Simulation summary

intermetallic Co2NiCu3 (P3m1) was studied in r²SCAN, where its K0 equals 183 GPa.
Ag2BiSbO2S2 (Imma) was studied in SevenNet-l3i5+D3(BJ) (machine-learned potential), where its E_f equals -0.70 eV/atom.
Within GGA-PBEsol, the neutral C vacancy (next to 1 Mo, 3 Ti and 2 W) in tungsten titanium molybdenum carbide WTi3Mo2C6 (C2/m) (supercell of 36 atoms) is found to have a DOS within ~0.4 eV of EF of 0.367 states/eV per atom.
Within GGA-PBEsol, a neutral Yb antisite on the Cd site in ytterbium cadmium germanide YbCdGe (P31m) (supercell of 27 atoms) is found to have a mean outward displacement of first-shell atoms from the defect site of 0.035 Å and a largest displacement of a host atom of 0.067 Å.
A freestanding sheet of Si2Se (Cmcm) (layer count 2) was studied in HSE, where its CBM depth below vacuum equals 4.46 eV.
The (1 0 0) face of Rb2MgHF3 (Immm) (slab thickness = 4.0 Å) was studied in GGA-PBEsol, where its IP equals 4.44 eV.
Within HSE, Sb substituting for Se (site 2 of 3) in CdZn5Se3Te3 (Cm) (1 in 9) is found to have a calculated maximum bandgap in the neighbourhood of the Fermi energy of 0.888 eV, a calculated HOMO-LUMO gap of 0.532 eV, a total spin magnetic moment of the cell of 1 μ_B and a largest atomic spin magnetic moment of 0.244 μ_B.
Ga substituting for Mn (6-fold site) in Mn2HfSnO6 (R3) (1 in 8) was studied in r²SCAN (remark: doubtful: the moment doesn't fit the electron count, so bands are partly filled on this k-mesh), where its total spin magnetic moment of the cell equals 5.098 μ_B and its largest atomic spin magnetic moment equals 4.289 μ_B.